Simulation summary

dissociation of adsorbed BO into adsorbed B and O on Si-terminated tetragonal WSi2(112) by harmonic transition-state theory on rev-vdW-DF2 (remark: this method missed its lab check on barriers; an adsorbed atom has sunk below the surface; the surface itself rearranges; a lower path, on which other bonds change too, may exist; the barrier may be too low, as DFT didn't follow the whole path) => log10 of the backward rate constant in s⁻¹ (300 °C, per site at unit coverages) 1.2
amorphous Ga-Zn oxide (Ga:Zn = 5:1), 102 O atoms, defect-free, quenched sample 2 by LAK on r2SCAN geometries (remark: such values missed their lab check; a learned potential made the glass) => mean size of the quadrupole coupling C_Q of ¹⁷O (over all) 4.58 MHz, mean size of the quadrupole coupling C_Q of ¹⁷O (over the 3 bonded to 2 metals) 4.78 MHz, mean size of the quadrupole coupling C_Q of ¹⁷O (over the 89 bonded to 3 metals) 4.78 MHz, mean size of the quadrupole coupling C_Q of ¹⁷O (over the 10 bonded to 4 metals) 2.81 MHz
hexagonal CdSe, interstitial nickel atom by r2SCAN+rVV10 (remark: a lower state may be missing) => unpaired electrons (charge +2) 2, unpaired electrons (charge +1) 1, unpaired electrons (charge 0) 0.0, local moment on the Ni atom (charge +2, in its PAW sphere) 1.33 μB, local moment on the Ni atom (charge +1, in its PAW sphere) 0.84 μB
bare NiAl (110) substrate, Ti atom (in I3Ti; bonded to 3 I, and to Ni of the surface) of reacted TiI4 (split into I3Ti (on Ni) and I (on Al and Ni)), coverage = 1.08/nm2 by r2SCAN+rVV10 (remark: other products may be lower) => shortest bond length Ti-I 2.62 Å, longest bond length Ti-I 2.65 Å, bond length Ti-Ni (to the surface) 2.26 Å, height above the adsorbate-free surface's top heavy atom 2.2 Å
an isolated pair of neutral Mg and Re atoms, lowest electronic state found, spin-unrestricted by scalar-relativistic r2SCAN => net number of unpaired spins (1.2 Å apart) 1, net number of unpaired spins (1.3 Å apart) 1, net number of unpaired spins (1.4 Å apart) 3, net number of unpaired spins (1.5 Å apart) 3, net number of unpaired spins (1.6 Å apart) 3, net number of unpaired spins (2.2 Å apart) 5
the gas-phase dissociation AlMe(OSiMe3) → Al(OSiMe3) + CH3 by CCSD(T)//ωB97X-D3(BJ) (remark: not checked against measurements) => bond dissociation energy at 0 K 1.34 eV
ZnSe (F-43m), perfect 60° dislocation, Burgers vector 1/2⟨110⟩, line along ⟨110⟩, glide plane (111), lowest core structure found, dipole array with cores 19 Å apart by dielectric-dependent r2SCAN hybrid on r2SCAN geometries (remark: not checked against measurements; the cell has little or no gap, so it may not be converged; a split core, whose energy depends on the cell) => line energy (core and elastic parts, mean of the Se and Zn cores) 0.820 eV/Å
gas-phase reaction MoOF3 → MoOF2 + F by a collision-limit estimate on ωB97M(2)//PBE0-D3(BJ) (remark: not checked against measurements) => log10 of an upper bound on the high-pressure rate constant in s⁻¹ (200 °C) -33.2, log10 of an upper bound on the high-pressure rate constant in s⁻¹ (300 °C) -24.5, log10 of an upper bound on the high-pressure rate constant in s⁻¹ (400 °C) -18.4
NH3 adsorbed on InP(100)-(2×2), ending in P dimers with one H each, coverage 0.72 per nm², intact by r2SCAN+rVV10 => net Bader charge on the adsorbate 0.05 e, vacuum level shift on adsorption -0.38 eV
amorphous In-Ga-Zn-O (In:Ga:Zn = 2:1:1), O atom (bonded to 2 In and 1 Ga at 1.87 to 2.14 Å), sample 7, generated by quenching, no defect introduced by r2SCAN with semicore states (remark: such values missed their lab check; a learned potential made the glass) => quadrupole coupling C_Q of ¹⁷O 5.92 MHz
gaseous toluene, C atom (bonded to 3 H and C), gas phase, single molecule by HSE06 ΔSCF on r2SCAN+rVV10 geometries => core-level C 1s binding energy (from the vacuum level, calibrated to one measured line) 290.67 eV, core-level C 1s binding-energy shift (relative to C bonded to 4 H in gaseous CH4) -0.17 eV
layered hexagonal (held flat) GaN with Lu on 50% of the cation sites, stress-free, one quasi-random Ga24Lu24N48 cell by r2SCAN (remark: the same calculation in HSE06 missed its lab check) => calculated band gap (counting any defect levels) 1.45 eV
H⁺ + CH2FCHCH + 2e⁻ channel in electron ionization of gaseous CH2FCH=CH2, parent molecule: 3-fluoropropene by PBE0-D3(BJ)//ωB97X-D3(BJ) => thermochemical threshold energy at 0 K 18.25 eV
3-layer stack of α-In2Se3 (fourfold side down) in AbBcA BaAcB AbBcA stacking, stacking order: bottom → top, anions: uppercase by optB86b-vdW (remark: not checked against measurements; rough, as the gap is nearly or fully closed) => spacing between the facing atomic planes of layers 1 and 2 (from the bottom) 2.985 Å, spacing between the facing atomic planes of layers 2 and 3 (from the bottom) 2.984 Å
O-covered Ir(111) (0.25 ML, fcc sites, 2×2), O atom (bonded to Ru, and to Ir of the surface; one of 3 alike) of intact adsorbed RuO4, coverage = 0.98/nm2 by PBEsol ΔSCF on r2SCAN+rVV10 geometries (remark: not checked against measurements; a bond of the surface opens) => core-level O 1s binding-energy shift (relative to O bonded to Ru in gaseous RuO4, after adding the adsorbate-free surface's work function) -3.71 eV
2H-WS2 (P63/mmc) with V on 2% of the W sites (3.7×10²⁰ cm⁻³), bulk layered crystal, periodic array of neutral dopants, at the undoped r2SCAN+rVV10 lattice, no spin-orbit coupling by r2SCAN on r2SCAN+rVV10 geometries (remark: not checked against measurements) => energy of the conduction valley at 0.25 of the way from K to H relative to the band edge (undoped host) 0.169 eV, change on doping in the energy of the conduction valley at 0.25 of the way from K to H relative to the band edge -0.019 eV